Q: What does r²SCAN on r²SCAN+rVV10 geometries give for a surface O atom (bonded to H and 2 Hf; 1.3 Å below the surface's top heavy atom; one of 5 alike) of amorphous HfO2 with 6.7 OH per nm² (remark: one small patch, and a learned potential made the glass)?
A: The ground-state q_Bader(O) is -1.31 e, the Q_Bader of O (final state, incl. core-hole charge) is -0.96 e and the CLS_max − CLS_min for O 1s over like atoms (initial state) is 0.46 eV.

Task: estimate the DFT-r2SCAN result for MoSi2-type AlAu₂ in No. 139 (remark: the lattice has imaginary phonons at 295 K in one or more functionals).
Answer: a 3.340 Å and lattice constant c 8.814 Å

Q: What does ωB97M-V/SMD//B3LYP-D4 give for the aqueous cleavage of the Si-Si bond of Si(OH)3-SiH3 (a cluster model of silicon) by F⁻ (2 further explicit waters, etchant at 1 mol/L, associative path) (remark: this method missed its lab check; the change with temperature is unreliable; B3LYP-D4 and ωB97M-V disagree, so the saddle may be misplaced)?
A: The Gibbs free energy barrier at 80 °C (largest rise from the reactants or any preceding minimum) is 45.0 kJ/mol and the log10(k_Eyring/s⁻¹) per bond at 80 °C with 1 mol/L etchant is 6.2.

Q: What does ωB97X-D3(BJ) give for gaseous SiHF2Br (name: bromodifluorosilane)?
A: The fluorine–silicon–hydrogen angle is 110 deg.